DFT results

1. Ti4In3B2 (C2/m): DFT (r2SCAN) maximum local moment m_max 1.03 μB, saturation magnetisation μ_0M_s 0.00 T, magnitude of the spin polarisation of the Fermi-level density of states 0.00 %, lowest energy among non-FM spin configurations, referenced to FM -25 meV per magnetic atom
2. VCuSi2 (P4/nmm, no. 129): DFT-PBEsol calculated band gap Eg 0.00 eV
3. Fe3PS6 (Cm, no. 8): r2SCAN+rVV10 total magnetic moment per atom 0.50 μ_B/atom
4. Th2CoC2 (I4/mmm), double counting: fixed, bands: r2scan, kelvin: 600: r2SCAN+DMFT at 600 K with a fixed double counting, paramagnetic energy gap from paramagnetic DMFT 0.0 eV, largest persistent on-site moment along one axis in the paramagnetic DMFT solution 0.60 μB, largest unscreened (instantaneous) local moment along one axis within DMFT 1.52 μB
5. NaCu2ScF8 (I422): r2SCAN+U G-modulus 44 GPa, Young's modulus 112 GPa
6. CoMo6Te6 (C2/m, no. 12): r2SCAN+rVV10 formation energy per atom -0.20 eV/atom
7. In4W2CON6 (P3_1, no. 144): DFT (r2SCAN) crystal density 6.67 g/cm3, cohesive energy 4.87 eV/atom
8. LiNiMnRuO6 (R3): r2SCAN+U B0 148 GPa